{"compound": "Pd4PtAg3", "space_group": "Pm, No. 6", "method": "EAM (force field)", "G_Hill [GPa]": 44.27, "modulus of elasticity (Hill average) [GPa]": 121.5, "highest Gamma-point phonon wavenumber of the calculated cell [cm-1]": 205.1, "mixing energy relative to Pt5Ag3 and Pd5Ag3 in the Amm2 structure [meV/atom]": 8.751, "ν_H": 0.372, "polycrystalline longitudinal sound velocity [km s⁻¹]": 4.136}
{"compound": "NbCoCuIn", "space_group": "F-43m, No. 216", "method": "DFT (PBEsol)", "G_Hill [GPa]": 47.10, "modulus of elasticity (Hill average) [GPa]": 130.0, "elastic tensor component C11 [GPa]": 212.7, "elastic tensor component C12 [GPa]": 164.4, "elastic tensor component C44 [GPa]": 73.44, "ν_H": 0.380}
{"compound": "Ca12SnSi3O4", "space_group": "Pm, No. 6", "method": "MACE-MPA-0 (machine-learned potential)", "remark": "doubtful", "G_Hill [GPa]": 43.35, "modulus of elasticity (Hill average) [GPa]": 104.7, "highest Gamma-point phonon wavenumber of the calculated cell [cm-1]": 371.8, "ν_H": 0.207, "polycrystalline longitudinal sound velocity [km s⁻¹]": 6.443, "polycrystalline shear wave velocity [km s⁻¹]": 3.916}
{"compound": "InCrBF6", "space_group": "P1", "method": "DFT (PBEsol)", "G_Hill [GPa]": 6.34, "modulus of elasticity (Hill average) [GPa]": 16.30, "largest local spin magnetic moment μ_spin [μB]": 3.065, "ν_H": 0.286}
{"compound": "Mn4Co8Zn3In", "space_group": "Pm-3m, No. 221", "method": "DFT (r2SCAN)", "remark": "doubtful", "G_Hill [GPa]": 68.35, "modulus of elasticity (Hill average) [GPa]": 174.1, "highest Gamma-point phonon wavenumber of the calculated cell [cm-1]": 281.1, "μ_orb of the most magnetic element [μB]": 0.008, "mixing energy relative to MnCo2Zn and MnCo2In in the Fm-3m structure [meV/atom]": 7.603, "ν_H": 0.274}
{"compound": "CaZn2TeO6", "space_group": "R3, No. 146", "method": "SevenNet-0 (machine-learned potential)", "G_Hill [GPa]": 46.43, "modulus of elasticity (Hill average) [GPa]": 124.0, "elastic tensor component C11 [GPa]": 208.6, "elastic tensor component C12 [GPa]": 113.0, "elastic tensor component C13 [GPa]": 79.76, "elastic tensor component C33 [GPa]": 177.1}
{"compound": "CoAgAl2", "space_group": "Cmme", "method": "EAM (force field)", "remark": "doubtful: it relaxed to a cell whose proportions differ from the given one's by over 8%", "G_Hill [GPa]": 45.58, "modulus of elasticity (Hill average) [GPa]": 122.2, "highest Gamma-point phonon wavenumber of the calculated cell [cm-1]": 311.4, "ν_H": 0.341, "polycrystalline longitudinal sound velocity [km s⁻¹]": 5.623, "polycrystalline shear wave velocity [km s⁻¹]": 2.764}
{"compound": "HfPdNiAl", "space_group": "P63mc", "method": "PET-OMat-S (machine-learned potential)", "G_Hill [GPa]": 55.51, "modulus of elasticity (Hill average) [GPa]": 148.0, "elastic tensor component C11 [GPa]": 226.6, "elastic tensor component C12 [GPa]": 120.1, "elastic tensor component C13 [GPa]": 98.68, "elastic tensor component C33 [GPa]": 239.4}
{"compound": "Hf4ZrRh", "space_group": "P4/mmm, No. 123", "method": "PET-OMat-S (machine-learned potential)", "G_Hill [GPa]": 44.16, "modulus of elasticity (Hill average) [GPa]": 116.5, "elastic tensor component C11 [GPa]": 172.1, "elastic tensor component C12 [GPa]": 74.72, "elastic tensor component C13 [GPa]": 87.71, "elastic tensor component C33 [GPa]": 129.5}
{"compound": "K2AgAuZrTe4", "space_group": "C222, No. 21", "method": "hybrid DFT (HSE06)", "G_Hill [GPa]": 6.04, "modulus of elasticity (Hill average) [GPa]": 16.46, "mixing energy relative to K2Ag2ZrTe4 and K2Au2ZrTe4 in the C222 structure [meV/atom]": 0.617, "ν_H": 0.363, "polycrystalline longitudinal sound velocity [km s⁻¹]": 2.291, "polycrystalline shear wave velocity [km s⁻¹]": 1.064}
{"compound": "AuCoS2", "space_group": "P63/mmc, No. 194", "method": "SevenNet-l3i5 (machine-learned potential)", "G_Hill [GPa]": 32.84, "modulus of elasticity (Hill average) [GPa]": 87.90, "elastic tensor component C11 [GPa]": 110.2, "elastic tensor component C12 [GPa]": 51.22, "elastic tensor component C13 [GPa]": 74.66, "elastic tensor component C33 [GPa]": 284.6}
{"compound": "AgSnAsTe3", "space_group": "P21/m, No. 11", "method": "PET-OMAD-S (machine-learned potential)", "G_Hill [GPa]": 18.41, "modulus of elasticity (Hill average) [GPa]": 46.36, "ν_H": 0.259}